First-principles data

At the B3LYP-D4/C-PCM with 12 explicit outer waters level, [MnCl4]²⁻(aq) (tetrahedral, sextet) shows a mean bond length ⟨Mn–Cl⟩ of 2.402 angstrom, a number of solute–outer water hydrogen bonds with the solute as donor of 0.00 and a hydrogen-bond number N_HB (donor: outer waters, acceptor: solute) of 8.